First-principles data

Within PET-OMAD-S (machine-learned potential), ordered Mg0.2Zn0.8Se (I-4, tetragonal) is found to have a bulk modulus K of 58 GPa.